DFT results

Within r²SCAN, Hf6N3Zn (P21/m, monoclinic) is found to have a compression modulus of 167 GPa.

Within r²SCAN+rVV10, Ce4GdRb7S12 (P2/m, monoclinic) is found to have a compression modulus of 40 GPa.

Be2TeSe (Cmmm) was studied in r²SCAN+rVV10, where its compression modulus equals 64 GPa.

Within r²SCAN+D4, Si3SbAs3 (C2/m) is found to have a compression modulus of 27 GPa.